Calculations on hexagonal GaInTe2 (No. 187) ((0001) in-plane biaxial strain of +1.6%, no out-of-plane cell relaxation) with PBE+D3(BJ) yield a strain-induced change in total energy of 3.460 meV atom⁻¹ and a mean in-plane stress σ∥ (positive = tensile) of 1.163 GPa.
Calculations on tetragonal KHF2 (No. 140) (+1.5% strain along [100], no Poisson relaxation) with PET-OMat-S+D3(BJ) (machine-learned potential) yield a strain-induced change in total energy of 0.515 meV atom⁻¹ and a stress along the uniaxial loading direction (positive for tension) of 0.777 GPa.
Calculations on IrCoGeSi (P21) (+2% uniaxial strain along [001], other dimensions held) with PBEsol yield a strain-induced change in total energy of 3.104 meV atom⁻¹ and a stress along the uniaxial loading direction (positive for tension) of 3.804 GPa.
With PET-OMat-S (machine-learned potential), we obtain for tetragonal GeScSbSe4 (No. 119) (uniaxial [001] strain of -1.2%) a strain-induced change in total energy of 1.421 meV atom⁻¹ and a stress along the uniaxial loading direction (positive for tension) of -1.515 GPa.
With PET-MAD-S 1.6 (machine-learned potential), we obtain for monoclinic MoSnCu6S8 (No. 6) (-0.5% (001) biaxial strain) a strain-induced change in total energy of 0.336 meV atom⁻¹ and a mean in-plane stress σ∥ (positive = tensile) of -0.577 GPa.
With PBEsol, we obtain for trigonal MgGeN2 (No. 156) (under +6.75% shear between [1-100] and [0001]) a strain-induced change in total energy of 9.394 meV atom⁻¹ and a shearing stress of 3.724 GPa.
With PBEsol, we obtain for trigonal AlGa2As3 (No. 156) (+2.4% (0001) biaxial strain) a strain-induced change in total energy of 12.36 meV atom⁻¹ and a mean in-plane stress σ∥ (positive = tensile) of 3.578 GPa.
Calculations on cubic Co3S4 (No. 227) (+2% (001) biaxial strain) with PET-MAD-S 1.6 (machine-learned potential) yield a strain-induced change in total energy of 8.260 meV atom⁻¹ and a mean in-plane stress σ∥ (positive = tensile) of 4.490 GPa.